Computed values

| formula | system | theory | remark | E − E_Pca2_1 [meV per formula unit] |
|---|---|---|---|---|
| antipolar o-HfO2 (Pbca) with 6.25% Ba cation substitution compensated by 3.12% vacancies on the O sublattice | stress-free, one quasi-random Hf30Ba2O62 cell | GGA-PBEsol | not checked against measurements | -23.8 |
| non-polar orthorhombic (Pbcn) Hf0.5Zr0.5O2 where W fills 12.5% and charge-compensating vacancies fill 6.25% of the cation sites | stress-free, one quasi-random Zr14Hf12W4O64 cell | HSE06 on r2SCAN+rVV10 geometries | not checked against measurements; the polar phase is strongly distorted | -11.2 |
| antipolar o-Hf0.5Zr0.5O2 (Pbca) with 12.5% Fe cation substitution compensated by 3.12% vacancies on the O sublattice | stress-free, one quasi-random Hf14Zr14Fe4O62 cell | HSE06 on r2SCAN+rVV10 geometries | not checked against measurements | 11.8 |
| antipolar orthorhombic Pbca ZrO2 with cation fractions of 6.25% lanthanum and 6.25% tantalum | stress-free, one quasi-random Zr28La2Ta2O64 cell | r²SCAN | not checked against measurements | -10.1 |
| yttrium and niobium co-doped tetragonal-phase HfO2 (P42/nmc), at 6.25% and 6.25% of cation sites, respectively | stress-free, one quasi-random Hf28Y2Nb2O64 cell | r²SCAN | the same calculation in r2SCAN+rVV10 missed its lab check | 50.4 |
| P42/nmc ZrO2 containing 6.25 cation% Si and non-compensating O vacancies on 1.56% of the O sublattice | stress-free, one quasi-random Zr30Si2O63 cell | r2SCAN+rVV10 | this method missed its lab check | -37.6 |
| antipolar orthorhombic ZrO2 (Pbca) with 12.5 cat.% Al, 6.25 cat.% Ge and charge-compensating oxygen vacancies (3.12% of O sites) | stress-free, one quasi-random Zr26Al4Ge2O62 cell | GGA-PBEsol | not checked against measurements; the polar phase is strongly distorted | -9.6 |
| antipolar o-Hf0.5Zr0.5O2 (Pbca) with 9.38% Mn cation substitution compensated by 4.69% vacancies on the O sublattice | stress-free, one quasi-random Zr15Hf14Mn3O61 cell | r2SCAN+rVV10 | not checked against measurements | -15.8 |
| antipolar orthorhombic (Pbca) Hf0.5Zr0.5O2 with Gd on 6.25% of the cation sites and compensating vacancies on 1.56% of the O sites | stress-free, one quasi-random Hf15Zr15Gd2O63 cell | DFT-LDA | not checked against measurements | -11.5 |
| antipolar orthorhombic (Pbca) Hf0.5Zr0.5O2 with Ba on 3.12% of the cation sites and compensating vacancies on 1.56% of the O sites | stress-free, one quasi-random Zr16Hf15BaO63 cell | DFT-LDA | not checked against measurements | -15.4 |
| non-polar orthorhombic Hf0.5Zr0.5O2 (space group Pbcn) co-doped with 3.12 cat.% Gd and 3.12 cat.% Ta | stress-free, one quasi-random Hf15Zr15GdTaO64 cell | r2SCAN+rVV10 | not checked against measurements | 81.0 |
| Y-Nb co-doped m-ZrO2 (P21/c), 3.12 cat% Y and 3.12 cat% Nb | stress-free, one quasi-random Zr30YNbO64 cell | DFT-LDA | not checked against measurements | -36.9 |
| non-polar orthorhombic (Pbcn) HfO2 with In on 3.12% of the cation sites and Nb on 3.12% of the cation sites | stress-free, one quasi-random Hf30InNbO64 cell | DFT-LDA | not checked against measurements | 113.2 |
| Sc-Ta co-doped m-ZrO2 (P21/c), 12.5 cat% Sc and 12.5 cat% Ta | stress-free, one quasi-random Zr24Sc4Ta4O64 cell | r2SCAN+rVV10 | not checked against measurements | -36.3 |
| Al-Nb co-doped m-Hf0.5Zr0.5O2 (P21/c), 12.5 cat% Al and 12.5 cat% Nb | stress-free, one quasi-random Hf12Zr12Al4Nb4O64 cell | HSE06 on r2SCAN+rVV10 geometries | not checked against measurements | -63.6 |
| La,Ce-codoped t-ZrO2 (P42/nmc) with 6.25% La and 3.12% Ce on the cation sublattice and 1.56% of O sites vacant for charge compensation | stress-free, one quasi-random Zr29La2CeO63 cell | DFT-LDA | the same calculation in r2SCAN+rVV10 missed its lab check | -22.8 |
| antipolar orthorhombic (Pbca) Hf0.5Zr0.5O2 with Ni on 9.38% of the cation sites and compensating vacancies on 4.69% of the O sites | stress-free, one quasi-random Zr15Hf14Ni3O61 cell | DFT-LDA | not checked against measurements; an electronic state is unsure | -45.9 |
| monoclinic (P21/c) ZrO2 with Al on 6.25% of the cation sites and compensating vacancies on 1.56% of the O sites | stress-free, one quasi-random Zr30Al2O63 cell | HSE06 on r2SCAN+rVV10 geometries | not checked against measurements | -58.2 |
| antipolar orthorhombic (Pbca) Hf0.5Zr0.5O2 with Ce on 18.8% of the cation sites | stress-free, one quasi-random Hf13Zr13Ce6O64 cell | r²SCAN | not checked against measurements | -0.7 |
| nitrogen-doped t-Hf0.5Zr0.5O2 (P42/nmc), anion-site dopant fraction 6.25%, compensating oxygen-vacancy fraction 3.12% of O sites | stress-free, one quasi-random Hf16Zr16O58N4 cell | GGA-PBEsol | the same calculation in r2SCAN+rVV10 missed its lab check | 7.7 |
| antipolar orthorhombic (Pbca) Hf0.5Zr0.5O2 with Gd on 12.5% of the cation sites, Ti on 6.25% of the cation sites and compensating vacancies on 3.12% of the O sites | stress-free, one quasi-random Hf13Zr13Gd4Ti2O62 cell | DFT-LDA | not checked against measurements; the polar phase is strongly distorted | 2.1 |
| nonpolar orthorhombic Pbcn HfO2 co-doped with 6.25 cat.% Gd and 3.12 cat.% Ti and charge-compensated by vacancies on 1.56% of the oxygen sites | stress-free, one quasi-random Hf29Gd2TiO63 cell | r2SCAN+rVV10 | not checked against measurements | 81.4 |
| Zr-doped monoclinic HfO2 (P21/c, 50% of cation sites) with the dopants successively filling adjacent cation planes perpendicular to the a axis of the polar phase | stress-free, Hf16Zr16O64 cell | DFT-LDA | not checked against measurements | -44.3 |
| Y-Nb co-doped m-ZrO2 (P21/c), 6.25 cat% Y and 6.25 cat% Nb | stress-free, one quasi-random Zr28Y2Nb2O64 cell | r2SCAN+rVV10 | not checked against measurements | -27.4 |
| antipolar orthorhombic HfO2 (Pbca) with 3.12 cat.% La, 3.12 cat.% Gd and charge-compensating oxygen vacancies (1.56% of O sites) | stress-free, one quasi-random Hf30LaGdO63 cell | DFT-LDA | not checked against measurements | -16.3 |
| antipolar orthorhombic (Pbca) ZrO2 with La on 6.25% of the cation sites and compensating vacancies on 1.56% of the O sites, with the dopants filling adjacent cation planes in turn, normal to the polar phase's b axis | stress-free, Zr30La2O63 cell | GGA-PBEsol | not checked against measurements | -8.9 |
| monoclinic (P21/c) ZrO2 with Gd on 6.25% of the cation sites, Sc on 6.25% of the cation sites and compensating vacancies on 3.12% of the O sites | stress-free, one quasi-random Zr28Gd2Sc2O62 cell | r2SCAN+rVV10 | not checked against measurements; a more distorted form of the stress-free polar phase is lower | -23.0 |
| monoclinic (P21/c) ZrO2 with Ca on 3.12% of the cation sites and Mo on 3.12% of the cation sites | stress-free, one quasi-random Zr30CaMoO64 cell | r2SCAN+rVV10 | not checked against measurements | -28.8 |
| germanium-doped monoclinic ZrO2, S.G. P21/c, 6.25% cation-site doping, 1.56% of O sites vacant and uncompensated | stress-free, one quasi-random Zr30Ge2O63 cell | r2SCAN+rVV10 | not checked against measurements | -29.5 |
| antipolar orthorhombic Hf0.5Zr0.5O2 (Pbca) with 6.25 cat.% Y, 3.12 cat.% Ge and charge-compensating oxygen vacancies (1.56% of O sites) | stress-free, one quasi-random Zr15Hf14Y2GeO63 cell | r²SCAN | not checked against measurements | -5.6 |
| antipolar orthorhombic (Pbca) ZrO2 with Al on 6.25% of the cation sites and Ta on 6.25% of the cation sites | stress-free, one quasi-random Zr28Al2Ta2O64 cell | r²SCAN | not checked against measurements | 14.4 |
| Si-doped monoclinic HfO2 (P21/c, 12.5% of cation sites) with the dopants successively filling adjacent cation planes perpendicular to the a axis of the polar phase | stress-free, Hf28Si4O64 cell | GGA-PBEsol | not checked against measurements | -29.0 |